Computed values

Ti2NbV2Fe [C2/m] by RPA@r2SCAN -> formation energy per atom -0.04 eV/atom
Pb2CdSnTe4 [P4mm] by HSE06 -> formation energy per atom -0.38 eV/atom
tetragonal BCuGaNaO₄ [I4̄] by r2SCAN (remark: doubtful) -> orientationally averaged effective hole mass (harmonic average) 7.112 m_0
rhombohedral GaRuSr₂ [R3m], (0001)-plane biaxial strain: -0.75% by PBEsol -> min. optical phonon freq. at Γ (imag. as negative) 73.66 1/cm
monoclinic Cd₂Se₂SnTe₂ [P2], under 6 GPa by PET-OMat-S (machine-learned potential) -> atomic volume 28.6 Å³/atom
orthorhombic Ca₂O₄Zr [Pbam] by r2SCAN+D3(BJ)-ATM -> min. optical phonon freq. at Γ (imag. as negative) 104.2 1/cm, average high-frequency dielectric constant 3.836, long-wavelength index of refraction (isotropic average) 1.958
monoclinic MoS₄Zr [Pm] by LAK -> average DOS within approximately ±0.2 eV of the Fermi level 0.561 states/eV per atom
rhombohedral V₄W [R3̄m] by PBEsol -> average DOS within approximately ±0.2 eV of the Fermi level 1.388 states/eV per atom, VRH shear modulus G 53.32 GPa, modulus of elasticity (Hill average) 148.0 GPa, C11 284.8 GPa, C12 182.8 GPa, C13 189.3 GPa
cubic H₆IrNaPb [F4̄3m] by r2SCAN+rVV10 -> effective mass of electrons 0.48 m_0
tetragonal AgAl₆Sr [P4/mmm] by r2SCAN -> a 4.409 Å, c lattice constant 8.511 Å, ρ 3.586 g cm⁻³, average nearest-neighbor distance 2.723 Å
orthorhombic C₃GeSnZr₃ [Pmm2] by rVV10 (remark: without LO-TO splitting) -> ω_max(Γ) 634 1/cm
monoclinic Mo₆Ta₄TiZr [C2/m] by optB88-vdW (remark: doubtful: it includes the strain energy of another functional's geometry) -> formation energy per atom -0.12 eV/atom
trigonal B₂GaP₂Sb [P3m1], under 10 GPa by PBEsol (remark: without LO-TO splitting) -> ω_max(Γ) 781 1/cm
monoclinic CrNY₂ [C2/m] by LDA -> magnetic moment per atom 0.94 μB per atom
orthorhombic Pb₃Se₄Sr [Cmmm] by r2SCAN -> atomic volume 29.9 Å³/atom
tetragonal BaNiP₂V [I4̄m2], (110)-plane biaxial strain: +1.6% by PBEsol -> atomic volume 19.1 Å³/atom
AgLi2LaP2 [P-3m1] by r2SCAN -> effective mass of electrons 0.23 m_0
hexagonal Ga₃Rh₂Y [P6/mmm] by r2SCAN -> ρ(300 K) 34.4 μΩ cm
monoclinic O₁₂Ta₂Y₅ [C2/m] by PBEsol (remark: doubtful: a missing or small moment may come from starting with too little spin, or none) -> average DOS within approximately ±0.4 eV of the Fermi level 0.064 states/eV per atom
orthorhombic AuCaP [Cmcm] by r2SCAN -> max. Γ phonon freq. (computed cell) 326.3 1/cm
tetragonal BaPtSiZn₂ [I4mm] by LDA -> min. optical phonon freq. at Γ (imag. as negative) 77.27 1/cm
Ca4SeTe3 [Cmmm], -1.5% uniaxial strain along [010] by HSE06 -> calculated band gap 2.29 eV
cadmium thiogallate (CdGa₂S₄) by PBEsol -> calculated smallest direct gap 2.159 eV [experiment: smallest direct gap 3.25 eV (thiogallate, 300 K, forbidden transition, optical)]
Zn2InPN4 [Pmn21] by WC (remark: doubtful) -> orientationally averaged effective hole mass (harmonic average) 0.951 m_0